First-principles data

Compound; Symmetry; System; Method; Result
Tb2Al3Si2(001); C2/m; Si-terminated, with Tb beneath; DFT-r2SCAN; outward displacement of the outermost Si atoms relative to the slab centre 0.07 Å
Zr4GaN2(100); Cmcm; Zr4GaN2-terminated, with Zr4GaN2 beneath; DFT-r2SCAN; γ_surf 2.1 J/m²